First-principles data

Q: What does optB86b-vdW give for SeOCl2 in P21/m?
A: The V/N is 23.8 Å^3/atom.

Task: estimate the BEEF-vdW result for VPtAl in F-43m.
Answer: V/N 17.1 Å^3/atom